Simulation summary

With MACE-MPA-0 (machine-learned potential), we obtain for ordered Sn₀.₂₅Ge₀.₂₅Si₀.₅O₂ (space group Pm, #6) (+2.4% [001] uniaxial strain) an energy relative to the unstrained cell of 3.826 meV/atom and a uniaxial stress, positive in tension of 5.381 GPa.
With GGA-PBE, we obtain for Au₂CuInSn (space group P3m1, #156) ((112̄0) plane strained biaxially by -4.5%, remaining dimensions unchanged) a density of states within about 0.2 eV of the Fermi level of 0.293 states/eV per atom, an energy relative to the unstrained cell of 48.92 meV/atom and a mean in-plane stress, positive in tension of -9.646 GPa.
Calculations on Ag2TaNbO6 (space group R3) (+2.4% biaxial strain in the (0001) plane) with PET-MAD-S 1.6 (machine-learned potential) yield an energy relative to the unstrained cell of 10.22 meV/atom and a mean in-plane stress, positive in tension of 5.399 GPa.
With PET-OMat-S (machine-learned potential), we obtain for Hg₂PdZn (space group Pmm2, #25) ((001) in-plane biaxial strain of +1.5%) a volume of 19.0 Å³/atom.
Calculations on HfTaTiN3 (space group Imm2) with GGA-PBEsol yield an energy of formation of -1.69 eV/atom.
With EAM (force field), we obtain for CoCu (space group P4/nmm, #129) a shear modulus (Hill average) of 57.06 GPa, a Young's modulus (Hill average) of 150.2 GPa, an elastic constant C11 of 242.5 GPa, an elastic constant C12 of 56.05 GPa, an elastic constant C13 of 113.9 GPa and an elastic constant C33 of 170.8 GPa.
With rev-vdW-DF2, we obtain for Al₂BGaN₄ (space group Pmm2, #25) an energy of formation of -0.59 eV/atom.
Calculations on CoFe₈Ni₃ (space group P3̄m1, #164) with GGA-PBEsol yield a density of states within about 0.4 eV of the Fermi level of 1.315 states/eV per atom, a spin polarisation near the Fermi level of -14.63 % and a largest spin moment on one atom of 2.405 μB.
With LDA, we obtain for CdO₂Sn (space group P4/nmm, #129) (in the MgSnO₂ lattice) a calculated band gap of 0.60 eV.
With GGA-PBEsol, we obtain for an ultrathin sheet of Bi₂SeTe₂ (+1% equibiaxial in-plane strain) an ionization energy of 5.53 eV.
Calculations on AuLiS₂ (space group Pnnm, #58) with GGA-PBEsol yield a volume of 18.9 Å³/atom.
With HSE, we obtain for AlInO₃ (space group P6₃/mmc, #194) a calculated band gap of 4.01 eV.
With GGA-PBEsol, we obtain for Ag₃LiO₂ (space group Pn3̄m, #224) a density of states within about 0.4 eV of the Fermi level of 0.535 states/eV per atom.
Calculations on ordered W₀.₅Mo₀.₅O₃ (space group P42₁2, #90) with LDA yield a lowest optical phonon at the zone centre (negative if imaginary) of -237.1 cm⁻¹.
Calculations on rock-salt CGe with r²SCAN yield a density of states within about 0.2 eV of the Fermi level of 0.393 states/eV per atom, a mean Fermi velocity of 7.128 10⁵ m/s and an energy relative to the P3m1 structure of 938.4 meV/atom.
Calculations on NbO₆SbV (space group P1̄, #2) with r²SCAN yield a net moment of 0.11 μB/atom.
Calculations on NiS₃Sb (space group C2/m, #12) (at a pressure of 4.5 GPa) with rVV10 yield a longest distance from S to its first shell of neighbours of 2.551 Å and a change in volume of -6.207 %.
With GGA-PBEsol, we obtain for a sheet of W2MoS6 (+2.4% uniaxial strain in its plane, at right angles to a shortest lattice vector) a transverse strain in the plane of -0.471 %.
Calculations on 15R-SiC (space group R3m) (+1.2% biaxial strain in the (0001) plane) with revTPSS yield a calculated band gap of 1.76 eV. Measurements on unstrained SiC (15R, R3m) find a band gap of 3.0 eV (indirect).
With GGA-PBEsol, we obtain for ordered PbS₀.₅Se₀.₅ (space group R3̄m, #166) a volume of 26.9 Å³/atom.
Calculations on C₃Ge₂ (space group R3̄m, #166) (in the Si₂C₃ lattice) with rVV10 yield a calculated band gap of 0.00 eV.
With MACE-MPA-0 (machine-learned potential), we obtain for Li6CdO4 (space group P42/nmc) a volume of 10.2 Å³/atom.
With HSE, we obtain for ordered Li₂Zr₀.₅Ti₀.₅SiO₅ (space group P4mm, #99) ((001) in-plane biaxial strain of -1.2%) a calculated band gap of 5.24 eV.
With GGA-PBE, we obtain for Al₂Ca₃N₄ (space group C2/c, #15) (+2% [001] uniaxial strain) a longest distance from Al to its first shell of neighbours of 1.975 Å and a mean transverse strain of -0.486 %.
Calculations on GeSiCSn (space group Pmm2) (at 5 GPa) with TPSS yield a calculated band gap of 0.00 eV.
With vdW-DF-cx, we obtain for CsReN2F2 (space group C2/c) (-1% uniaxial strain along [100]) a calculated band gap of 1.07 eV.
Calculations on Sn2Pb3Ge5 (space group I-4m2) with GGA-PBE yield a volume of 32.4 Å³/atom.
With r²SCAN, we obtain for AgBiIn (space group Imm2, #44) a longest distance from Bi to its first shell of neighbours of 3.582 Å.
Calculations on Cd2Hg3Se2Te3 (space group Imm2) (-3% biaxial strain in the (001) plane) with Stillinger-Weber (force field) yield a volume of 30.5 Å³/atom.
Calculations on Cu₃Pd₃Sb₂ (space group I4̄m2, #119) with MACE-MPA-0 (machine-learned potential) (remark: without LO-TO splitting) yield a top optical phonon of 179 cm-1.
With PW91, we obtain for LaY5O9 (space group Cm) (+1.6% biaxial strain in the (001) plane) a calculated band gap of 3.90 eV.
With r2SCAN+D3(BJ), we obtain for AlAs₂B (space group R3m, #160) a calculated band gap of 0.79 eV.